{"compound": "α-cristobalite SiO2(101) with 4.9 single silanols per nm²", "system": "reaction O-Ni(C5H5)* + H2S → O-Ni(SH)* + CpH (co-reactant's ligand exchange; following O-H* + NiCp2 → O-Ni(C5H5)* + CpH; the grafted Ni is bonded to one O of the surface), 1.63 nm² cell", "method": "transition-state theory on r²SCAN+rVV10", "remark": "this method missed its lab check on barriers; a spin crossing wasn't calculated; the products lie above the transition state", "log k (base 10, s⁻¹) referenced to the adsorbed state, T = 300 °C": 5.0, "log k (base 10, s⁻¹) referenced to the adsorbed state, T = 400 °C": 6.1}
{"compound": "NH2/NH-terminated β-Si3N4(0001) (6.0 NH2 nm⁻², 6.0 NH nm⁻²)", "system": "reaction N-H* + Sb(NMe2)3 → N-Sb(NMe2)2* + HNMe2 (first ligand exchange), 1.50 nm² cell", "method": "transition-state theory on r²SCAN+rVV10", "remark": "this method missed its lab check on barriers", "log k (base 10, s⁻¹) referenced to the adsorbed state, T = 100 °C": 1.7, "log k (base 10, s⁻¹) referenced to the adsorbed state, T = 200 °C": 3.9, "log k (base 10, s⁻¹) referenced to the adsorbed state, T = 300 °C": 5.4, "log k (base 10, s⁻¹) referenced to the adsorbed state, T = 400 °C": 6.4}
{"compound": "Ge(111), with one H on each top Ge atom", "system": "etch step (*Ge)GeF3 → *GeF + GeF2(g) (GeF2 leaving; once the site has reacted with 2 HF), 1.25 nm² cell", "method": "transition-state theory on HSE06-D3(BJ)//r²SCAN+rVV10", "remark": "r2SCAN+rVV10 missed its lab check on barriers", "barrier-crossing rate constant at 25 °C, expressed as log10(k/s⁻¹)": -6.1, "barrier-crossing rate constant at 250 °C, expressed as log10(k/s⁻¹)": 2.5, "barrier-crossing rate constant at 600 °C, expressed as log10(k/s⁻¹)": 7.1}